DFT results

Within hybrid DFT (HSE06), interstitial-type H defect near the boundary of non-crystalline SiO$_2$ on non-crystalline InGaZnO$_4$ (0.6 Å into the amorphous SiO2 from interface 2, bonded to 1 O at charge +1, bonded to 1 Si at charge -1) (remark: one site in one model; one charge is only metastable; its depth differs with its charge; this method missed its lab check) is found to have a +1/-1 trap level above the valence band edge of amorphous InGaZnO$_4$ of 3.30 eV, a depth of the (+1/-1) defect level below the conduction band edge of amorphous InGaZnO$_4$ of -0.67 eV, a +1/-1 trap level above the valence band edge of amorphous SiO$_2$ of 4.42 eV and a depth of the (+1/-1) defect level below the conduction band edge of amorphous SiO$_2$ of 3.06 eV.
near-interfacial V_O defect with one N atom added, a-Al$_2$O$_3$ on a-InGaZnO$_4$ (1.5 Å into the amorphous InGaZnO4 from interface 1) was studied in HISS (remark: one site in one model; the same calculation in HSE06 missed its lab check), where its +2/+1 trap level above the valence band edge of amorphous InGaZnO$_4$ equals 2.50 eV.